{"compound": "Ge3Si2", "space_group": "I41/amd", "system": "(001) surface, 7.0 Å film, hydrogen-capped", "method": "DFT (r2SCAN)", "calculated smallest direct gap [eV]": 2.003}